Computed values

Within r²SCAN, ZnCu2Mg3 (P4/mmm) is found to have a unscreened plasma energy of free electrons of 8.13 eV, a least unscreened plasma energy over polarisations of 7.98 eV, a lowest plasmon of 12.00 eV, a plasmonic quality −ε1/ε2 at 633 nm of 2.1, a sunlight absorbed by an opaque piece of 16 % and a daylight through a 10 nm film of 22 %.
Hf2CoAl3 (P63/mmc) was studied in r²SCAN, where its unscreened plasma energy of free electrons equals 2.77 eV, its least unscreened plasma energy over polarisations equals 2.38 eV, its lowest plasmon equals 17.98 eV, its sunlight absorbed by an opaque piece equals 45 %, its daylight through a 10 nm film equals 21 % and its width of hyperbolic range equals 0.00 eV.
Sn6P2Se3S (C2/m) was studied in r²SCAN+rVV10, where its unscreened plasma energy of free electrons equals 4.21 eV, its least unscreened plasma energy over polarisations equals 3.66 eV, its lowest plasmon equals 16.02 eV, its sunlight absorbed by an opaque piece equals 41 %, its daylight through a 10 nm film equals 8 % and its width of hyperbolic range equals 0.00 eV.
Within r²SCAN, Ti3AgS6 (P-31c) is found to have a unscreened plasma energy of free electrons of 2.24 eV, a least unscreened plasma energy over polarisations of 1.17 eV, a lowest plasmon of 0.69 eV, a width of clear window above plasmon of 0.00 eV, a sunlight absorbed by an opaque piece of 65 % and a daylight through a 10 nm film of 46 %.